- Sr₂IrPtSn₄ in Amm2: r²SCAN K0 65 GPa
- NbNiTe₅ in Cmcm: r²SCAN+rVV10 unscreened Drude plasma energy 2.99 eV, lowest principal unscreened plasma frequency 1.40 eV, lowest plasmon energy 18.37 eV, absorptance averaged over the solar spectrum in the opaque limit 50 %, luminous transmittance T_lum for a 10 nm thin film 34 %, hyperbolic bandwidth 0.00 eV